First-principles data

* MnCr5Ta6 (001) surface [No. 71], 6.5 Å film: r2SCAN meta-GGA (remark: doubtful) spin polarisation of the electronic states near the Fermi level -45.70 %
* Ag2AsOF5 [Imm2], N substituting for O, 1 in 4: r2SCAN+D3(BJ)-ATM net magnetic moment of the simulation cell (spin only) 1 μ_B, maximum spin magnetic moment on a single atom 0.661 μ_B